Computed values

crystal	symmetry	theory	result
Y5Te3	P63/mcm	DFT-HSE06	computed VBM–CBM gap 0.0 eV
NbFeAl	Amm2	DFT-r2SCAN	density of electronic states at εF 0.57 per eV per atom
Li2B2O4(OH)4	P21/c	r2SCAN+rVV10	Bader partial charge averaged over Li sites 0.91 e; Bader partial charge averaged over H sites 0.64 e; Bader partial charge averaged over B sites 2.43 e; Bader partial charge averaged over O sites -1.15 e
SrCu5Si2	Immm	DFT-r2SCAN	number of electrons in occupied 3d states per Cu atom 9.7; centre of gravity of the occupied Cu 3d states with respect to the Fermi energy -3.26 eV; number of electrons in occupied 3p states per Si atom 3.7; centre of gravity of the occupied Si 3p states with respect to the Fermi energy -3.30 eV
Ca2Ni7InP3	I-4m2	DFT-r2SCAN	density of electronic states at εF 0.53 per eV per atom
RbBeAsO4	Pna21	DFT-r2SCAN	number of electrons in occupied 2p states per O atom 5.0; O 2p-band center vs. VBM (occupied states) -2.18 eV
ZrPd6Al	P4/mmm	DFT-r2SCAN	enthalpy of formation -0.8 eV atom⁻¹
CmSeCl	Pnma	r2SCAN shifted to the HSE06 gap	refractive index along the a axis at 589 nm 2.83; index of refraction for b-polarized light (589 nm) 2.86; index of refraction along c at a wavelength of 589 nm 2.73
C7H7N3OS	P-1	r2SCAN+rVV10	H–N nearest-neighbor distance 1.03 angstrom; C–H nearest-neighbor distance 1.09 angstrom; C–O nearest-neighbor distance 1.24 angstrom; C–N nearest-neighbor distance 1.30 angstrom; shortest C–C bond length 1.39 angstrom; C–S nearest-neighbor distance 1.71 angstrom
C18H38Cl4CrO4Zn2	P-1	r2SCAN+rVV10	energy separation to the next valence band of the same spin 1.04 eV; energy spacing ΔE between the α- and β-spin valence-band tops 2.29 eV
Na3Cd2SbO6	C2/m	DFT-r2SCAN	CBM effective mass 0.32 m_e
Ag3PbBr2F6	C2/m	DFT-r2SCAN	magnetic moment on the bromine atom 0.11 μ_B
NiPdB	Fdd2	DFT-r2SCAN	Ni–B nearest-neighbor distance 2.02 angstrom; Pd–B nearest-neighbor distance 2.17 angstrom
BaCa3Ir	P63/mmc	DFT-r2SCAN	magnetic moment on the barium atom 0.14 μ_B; magnetic moment on the iridium atom 0.06 μ_B
AgPd6Se8	R-3	DFT-r2SCAN	enthalpy of formation -0.2 eV atom⁻¹
Cs2RbSb2Br9	P-3m1	r2SCAN+rVV10	computed VBM–CBM gap 2.0 eV
Rb2Na3H5	C2/m	r2SCAN with spin–orbit coupling	energy separation of the spin-split valence bands 0.00 meV; k-linear spin-splitting coefficient of the valence band 0.00 eV Å; magnitude of the conduction-band spin splitting 0.00 meV; spin-splitting coefficient αCB 0.00 eV Å
C12H20N2O	P21	r2SCAN+rVV10	effective electron mass in the c direction 4.1 m_e; electron m* (∥ b) 6.8 m_e
MgNiIn3	P21/m	DFT-r2SCAN	Ni–In nearest-neighbor distance 2.60 angstrom; Mg–Ni nearest-neighbor distance 2.81 angstrom
KAg2SbS3	P-1	DFT-r2SCAN	elastic shear modulus 10.9 GPa; modulus of elasticity in tension 28.9 GPa; Poisson's ratio ν 0.32; volumetric mass density 4.47 g/cm^3; incompressibility K 26.3 GPa; AU 0.77
β-protactinium hydride	-	DFT-r2SCAN	color coordinate L* 63; CIELAB a* 3; color parameter b* 5; CIELAB chroma 6
ZrAu4Al3	R-3m	DFT-r2SCAN	position of the reflectivity dip 400 nm; minimum reflectance of the dip 54 %
Ba2ErInS5	Cmc21	r2SCAN+rVV10	electron density-of-states effective mass 0.36 m_e; conduction band effective density of states Nc at room temperature 5.5e+18 cm^-3; energy difference between the first and second conduction bands 0.31 eV; valence-band hole effective mass 1.5 m_e; mh* (DOS) 1.7 m_e; effective density of states in the valence band at room temperature 5.8e+19 cm^-3
Sc3CS2	Immm	DFT-r2SCAN	electric field gradient (EFG) Vzz at carbon nuclei 1.45 ×10²¹ V/m²; C-site field-gradient asymmetry parameter 0.15; electric field gradient (EFG) Vzz at sulfur nuclei 1.60 ×10²¹ V/m²; S-site field-gradient asymmetry parameter 0.35; S quadrupolar coupling magnitude 2.68 MHz; highest nuclear quadrupole resonance frequency of sulfur 1.37 MHz